Simulation summary

When tetragonal BaSr₂Sn₂O₇ (space group P4₂/mnm) (carriers: electrons) is calculated with HSE06 with spin-orbit coupling where it matters, over all directions, the m_e* is 0.38 m_e.